Simulation summary

| formula | space group | case | measured | method | remark | result |
|---|---|---|---|---|---|---|
| GeN<sub>26</sub>Y<sub>27</sub> | Fm-3m | - | - | r2SCANh | - | formation enthalpy -1.85 eV per atom |
| CoNb<sub>3</sub>S<sub>6</sub> | P6<sub>3</sub>22 | - | - | r2SCAN meta-GGA | - | magnetic moment per atom 0.00 Bohr magnetons per atom |
| C<sub>3</sub>La<sub>2</sub>N<sub>6</sub> | R-3c | - | - | r2SCAN meta-GGA | - | surface energy weighted by Wulff facet area fractions 0.43 J/m^2; percentage of total facet area from the dominant form in the equilibrium morphology 98 %; Wulff shape flatness 1; elongation ratio of the Wulff shape 1.78; ΔE<sub>f</sub> (5 nm particle) -0.793 eV per atom |
| Nb<sub>2</sub>Te | P4/nmm | - | - | r2SCAN+rVV10 | - | elastic shear modulus 35 GPa; elastic modulus (E) 91 GPa |
| NiAs-type BiPt | P6<sub>3</sub>/mmc | (10-10) surface | - | r2SCAN+rVV10 | - | workfunction 4.21 eV |
| Zn3TeSe2 | Cc | - | - | an optimally tuned hybrid with spin-orbit coupling | - | calculated electronic band gap 2.64 eV |
| In<sub>2</sub>S<sub>4</sub>Sc | Imma | - | - | r2SCAN+rVV10 | - | formation enthalpy -1.19 eV per atom |
| BaLiSb | P4/nmm | elements: metals | - | r2SCAN meta-GGA | another defect is cheaper | minimum swap energy ΔE<sub>swap</sub> over pairs of unlike atoms 2.61 eV |
| Be<sub>2</sub>La<sub>2</sub>O<sub>5</sub> | C2/c | - | - | r2SCAN meta-GGA | - | elongation ratio of the Wulff shape 1.03; Wulff shape flatness 1.196; percentage of total facet area from the dominant form in the equilibrium morphology 30 %; surface energy weighted by Wulff facet area fractions 1.16 J/m^2; ΔE<sub>f</sub> (5 nm particle) -3.254 eV per atom; sphericity Ψ of the equilibrium particle shape 0.94 |
| Ge<sub>3</sub>LaNi<sub>5</sub> | Cmcm | - | - | DFT (PBEsol) | - | crystal density 8.21 g/cm³; decomposition energy (negative if stable) 2 meV atom⁻¹; density of states at the Fermi energy 0.56 per eV per atom |
| Al<sub>2</sub>Au<sub>2</sub>Th | I4/mmm | - | - | r2SCAN meta-GGA | - | magnetic moment per atom 0.00 Bohr magnetons per atom |
| Zr3N | R-3c | interstitial O | - | r2SCAN meta-GGA | - | binding energy E<sub>b</sub> of one inserted O atom 5.62 eV; relaxation volume of one O interstitial -0.6 Å^3; change in total magnetization of the cell upon insertion of one O atom 0.00 μB |
| Ag<sub>2</sub>BaSb<sub>2</sub> | P4/nmm | - | - | r2SCAN+rVV10 | - | bulk modulus 60 GPa |
| In<sub>3</sub>Ir<sub>2</sub>Sc<sub>3</sub> | P-62m | - | - | r2SCAN, for its lowest face | - | E<sub>surf</sub> 1.25 J/m^2; WF 4.00 eV |
| AgBiS2 | R-3m | - | - | QSGW | - | E<sub>g</sub>^dir (QSGW) 1.95 eV |
| Fe<sub>2</sub>Si<sub>3</sub>Ti<sub>3</sub> | P6<sub>3</sub>/mcm | (11-22) surface | - | r2SCAN meta-GGA | - | workfunction 4.08 eV |
| Zn15V16SbO48 | P1 | - | - | r2SCAN+U | - | crystal density 5.23 g/cm³; decomposition energy (negative if stable) 34 meV atom⁻¹ |
| AgInSe<sub>3</sub>Zn | Cm | - | - | r2SCAN+rVV10 | - | formation enthalpy -0.59 eV per atom |
| CrF<sub>4</sub>Sr | I4/mcm | - | CrF4Sr (I-4c2): density = 4.07 g/cm³ (X-ray density, X-ray diffraction) | r2SCAN meta-GGA | - | crystal density 4.07 g/cm³; decomposition energy (negative if stable) 14 meV atom⁻¹; crystal binding energy relative to isolated atoms 4.97 eV per atom |
| SnTi<sub>6</sub>Zn | P-6m2 | (20-21) surface | - | r2SCAN meta-GGA | - | γ<sub>surf</sub> 1.74 J/m^2 |
| Zr2CuAl5 | I4/mmm | - | - | r2SCAN meta-GGA | - | signed spin polarisation of the current (majority +, minority −) 0.00 %; min. plasma freq. over all directions 4.31 eV; ħω_p (largest principal component) 4.69 eV; ρ<sub>0λ</sub> 17.9 10⁻¹⁶ Ω m²; resistivity–mean free path product along the most favorable axis 16.3 10⁻¹⁶ Ω m²; (ρλ)_max (worst axis) 18.8 10⁻¹⁶ Ω m² |
| Ba<sub>2</sub>CoCu<sub>2</sub>LaO<sub>7</sub> | Pmmm | - | - | r2SCAN meta-GGA | - | crystal density 6.54 g/cm³; decomposition energy (negative if stable) 26 meV atom⁻¹; crystal binding energy relative to isolated atoms 5.23 eV per atom; density of states at the Fermi energy 0.17 per eV per atom |
| Ruddlesden-Popper Mo<sub>2</sub>O<sub>7</sub>Sr<sub>3</sub> | I4/mmm | face: (0 0 1) | - | DFT (PBEsol) | - | surface energy weighted by Wulff facet area fractions 1.03 J/m^2; percentage of total facet area from the dominant form in the equilibrium morphology 39 %; Wulff shape flatness 1.31; elongation ratio of the Wulff shape 1; sphericity Ψ of the equilibrium particle shape 0.88; ΔE<sub>f</sub> (5 nm particle) -2.437 eV per atom |
| Ca<sub>2</sub>InN | Cmcm | (001) surface | - | DFT-LDA | - | workfunction 3.52 eV |
| SrMg2As2 | P-3m1 | - | - | HSE06 hybrid DFT | - | calculated smallest direct band-gap energy E<sub>g</sub>,dir 2.34 eV; calculated band gap with SOC 1.85 eV |
| Co<sub>2</sub>Nb<sub>4</sub>PdS<sub>12</sub> | C2/m | (40-1) surface, treated as non-magnetic | - | r2SCAN meta-GGA | - | γ<sub>surf</sub> 0.12 J/m^2 |
| B20 GeRh | - | - | - | r2SCAN meta-GGA | - | minimum swap energy ΔE<sub>swap</sub> over pairs of unlike atoms 2.74 eV |
| Cu<sub>2</sub>Ge<sub>3</sub>Y<sub>2</sub> | Cmcm | - | - | r2SCAN meta-GGA | - | calculated electronic band gap 0.00 eV |
| BiPu<sub>2</sub>Rh<sub>2</sub> | P4/mbm | - | - | r2SCAN+rVV10 | the magnetic order is undecided | maximum local magnetic moment 4.58 μB; μ_0M_s 0.00 T; absolute DOS spin polarization at E<sub>F</sub> 0.00 %; FM stabilisation energy against the most favourable competing order -1 meV per magnetic atom |
| BaF<sub>4</sub>Ni | Cmc2<sub>1</sub> | - | - | r2SCAN+U | - | crystal density 5.16 g/cm³; decomposition energy (negative if stable) 2 meV atom⁻¹ |
| IrOsSc<sub>2</sub> | Fm-3m | - | - | DFT (PBEsol) | - | formation enthalpy -0.68 eV per atom |
| GeLaOZn | P4/nmm | - | - | r2SCAN meta-GGA | - | elastic shear modulus 35 GPa; elastic modulus (E) 90 GPa |